ZnMnSn2O6 (No. 146) / r2SCAN+U / formation energy from the elements: -1.89 eV atom⁻¹
In2AsP (I-42d) / AMSET without the carriers' screening of phonons (r2SCAN's bands fitted to HSE06's, with spin-orbit coupling) / hole mobility at 600 K (AMSET): 66 cm²/Vs / AMSET power factor S²σ at optimal hole doping at 600 K: 36.5 μW/(cm K²) / S (AMSET, p = 10¹⁹ cm⁻³, T = 600 K): 381 uV/K / figure of merit zT at 600 K and optimal hole doping, using an assumed value of κ_l: 0.91 / AMSET hole mobility along the second-best axis at 600 K: 65 cm²/Vs / polar optical phonon scattering rate of holes in the pure crystal at 600 K: 46.5 per ps
CuGeAsS (No. 160) / Boltzmann equation in the hybrid HSE06 / relative weight of the Wigner coherence term in κ_lat at 300 K (BTE with the HSE06 hybrid functional): 0.75 % / κ_ph anisotropy ratio (max/min, 300 K, HSE06-BTE): 1.39 / HSE06 Boltzmann-transport lattice thermal conductivity κ_l along the poorest-conducting direction at 300 K: 9.37 W m⁻¹ K⁻¹ / mean fractional phonon linewidth ⟨Γ/ω⟩ at T = 300 K from HSE06: 1.4 % / HSE06-BTE ⟨κ_l⟩ at 300 K: 11.78 W m⁻¹ K⁻¹
Sn3Se4 (No. 166) / HSE06+D3 / proportion of heat-carrying phonon scattering due to 4-phonon interactions at 300 K (Peierls-Boltzmann equation, HSE06 hybrid functional): 7.2 % / mean free path above which phonons carry half of the heat at 300 K (Boltzmann transport, HSE06): 12.6 nm
Cu2HgIn2S5 (Cm), temperature: 300, mass of: Hg, mass: 112.4 / Boltzmann equation in r2SCAN, with Hg's mass set to 112.4 (remark: without scattering by electrons) / b-direction κ_ph at 300 K from the Peierls–Boltzmann equation at the r²SCAN level, with one element assigned a different atomic mass: 2.62 W m⁻¹ K⁻¹ / κ_L along c at 300 K (r2SCAN BTE, mass of one atomic species changed): 1.74 W m⁻¹ K⁻¹
FeSi-type RhSn / DFT (PBEsol) / ρ_calc: 10.91 g/cm³ / decomposition energy ΔE_d (compound minus competing phases): -46 meV atom⁻¹ / DOS(E_F): 0.23 per eV per atom
RbCu2VS4 (No. 40) / DFT (r2SCAN) / ρ_calc: 3.54 g/cm³ / decomposition energy ΔE_d (compound minus competing phases): -19 meV atom⁻¹ / cohesive energy: 4.11 eV atom⁻¹
Sr3Zn2As4 (No. 12) / DFT (r2SCAN) / spectral bandwidth of optical hyperbolicity: 0.07 eV / C*: 5 / CIE L*: 66.3 / redness (a*): -1 / CIE b*: -5 / α_sol (flat surface): 68 %
Mg3MnNi8 (No. 160) / r2SCAN+DMFT at 600 K with a fixed double counting (remark: with mostly assumed scattering) / DMFT power factor in the paramagnetic state at 600 K: 0.0 μW/(cm K²) / electronic contribution to the thermal conductivity of the paramagnetic phase at 600 K (DMFT): 26.3 W m⁻¹ K⁻¹
MgNiGe2O6 (R3) / r2SCAN+U / mean atomic volume: 9.7 Å³ per atom
Sr2LaO3 (Immm) / DFT (r2SCAN) / net spin moment: 0.00 μB per atom
C3H8ON2F (No. 1) / HSE06+D3 / net spin moment: 0.00 μB per atom
TaTe3 (No. 63) / Eliashberg theory (on r2SCAN's linear response, with PBEsol's spin-orbit correction) / Sommerfeld coefficient γ (r2SCAN, SOC-corrected where applicable): 5.97 mJ/(mol K²) / T_c (anisotropic Eliashberg, r2SCAN, any SOC correction included): 0.7 K / dimensionless e-ph coupling constant: 0.48 / isotropic Migdal–Eliashberg critical temperature: 0.6 K / r2SCAN London penetration depth λ_L in the clean limit, including any SOC correction: 84 nm / intrinsic coherence length ξ_0 (r²SCAN, SOC-corrected where applicable): 678 nm
Na2Ca2Ta3O10(001) surface (No. 139) / DFT (r2SCAN) / work function Φ: 2.14 eV
AgMg2GaSe4 (No. 121), temperature: 300 / DFT (PBEsol) / c-axis lattice thermal conductivity at 300 K (BTE, PBEsol): 2.17 W m⁻¹ K⁻¹
chalcopyrite AgAlSe2 / DFT (r2SCAN) / bulk modulus: 59 GPa
Nb2B3(151) surface (No. 63) / DFT (r2SCAN) / E_surf: 2.74 J m⁻²
Ca3BiMn4O12 (No. 6), double counting: following, bands: pbesol, kelvin: 600 / PBEsol+DMFT at 600 K / resistivity change with the assumed scattering rate scaled by 0.1: 11 % / DMFT power factor in the paramagnetic state at 600 K: 1.7 μW/(cm K²) / electronic contribution to the thermal conductivity of the paramagnetic phase at 600 K (DMFT): 2.0 W m⁻¹ K⁻¹
YNi4In6 (No. 121) / DFT (r2SCAN) / formation energy from the elements: -0.34 eV atom⁻¹
Sb2S3 (No. 62) / phonons at Γ and the response to a field (r2SCAN+rVV10) / zero-frequency dielectric constant ε(0) given to AMSET: 68.1 / ħω_po: 25 meV
Fe15GaGe4 (R-3m), double counting: fixed, bands: r2scan, kelvin: 600 / r2SCAN+DMFT at 600 K with a fixed double counting, paramagnetic, with an assumed rate for phonons / ρ_DMFT(600 K): 179 μΩ-cm / paramagnetic DMFT Seebeck coefficient at 600 K: -14 uV/K
Sr3SbBO3 (No. 194) / DFT (r2SCAN) / bulk modulus: 57 GPa
Cs2KMoCl6 (No. 225) / hybrid DFT (HSE06) / net spin moment: 0.00 μB per atom
BaCd2O3(001) surface (No. 71) / DFT (r2SCAN) / E_surf: 0.82 J m⁻²
ScSbTe3 (R3m) / r2SCAN, on the structure from r2SCAN+rVV10 / electronic contribution to the dielectric constant (r2SCAN): 17.97
smithsonite (ZnCO3) (No. 167) / DFT (r2SCAN) / formation energy from the elements: -1.57 eV atom⁻¹; vs experiment: formation enthalpy -812.78 kJ/mol (298.15 K)
Gd2Cl3 (No. 12), temperature: 300 / DFT (PBEsol) / relative contribution of four-phonon processes to the scattering of heat-carrying modes at 300 K, from the Boltzmann transport equation with the PBEsol functional: 8.5 % / MFP above which phonons contribute half of κ_L at 300 K from the Boltzmann transport equation with PBEsol: 27.4 nm
Ca4HfN4 (No. 2) / the Bethe-Salpeter equation for an X-ray absorption spectrum (on r2SCAN's bands) (remark: at one of N's 4 sites) / BSE-calculated cross-section σ at the first peak of the nitrogen K-edge NEXAFS spectrum: 1.96 Mb
Zn4OTe3 (No. 215) / DFT (r2SCAN) / net spin moment: 0.00 μB per atom
Ba8AuBi5 (I-4), (112) surface / r2SCAN+rVV10 / E_surf: 0.59 J m⁻²
hexagonal Co2Ge / DFT (r2SCAN) / 1/α at 30.4 nm (TDDFT): 18.9 nm / 1/α at 58.4 nm (TDDFT): 9.1 nm / 30.4 nm reflectivity calculated with time-dependent DFT: 0.72 % / 58.4 nm reflectivity calculated with time-dependent DFT: 16.7 %
In2AlP3 (No. 119) / full matrix elements in PBEsol, on HSE06's bands / electron mobility calculated with full electron–phonon matrix elements: 2000 cm²/Vs